Formula  Case  Functional  Remark  Result
Mo/o-Hf0.5Zr0.5O2/Mo stack in short circuit ((001)-oriented Pca2_1 film, (110)-oriented metal)  8 cation planes thick, ordered alloy, bcc Mo strained to fit the film, abrupt single-domain model, polarization counted from cubic fluorite, with 1/2 O added and 1/2 H added for each outermost cation at its top interface, at the top electrode  r2SCAN+rVV10  this method missed its lab check; includes any change in the interface's bonding  ΔΦ_B for electrons (P away from electrode − P toward electrode) 0.25 eV; effective screening length λ 0.021 Å
ferroelectric Pca2_1 Hf0.5Zr0.5O2(001) film sandwiched between Ti-terminated TiN(111) electrodes under short-circuit conditions  8 cation planes thick, ordered alloy, rock-salt TiN strained to fit the film, abrupt single-domain model, polarization counted from cubic fluorite, with Zr in place of all the outermost cations at its top interface, at the top electrode  PBEsol on r2SCAN+rVV10 geometries  the same calculation in r2SCAN+rVV10 missed its lab check; electrons in the film probably pin an interface's barrier; includes any change in the interface's bonding  ΔΦ_B for electrons (P away from electrode − P toward electrode) 0.52 eV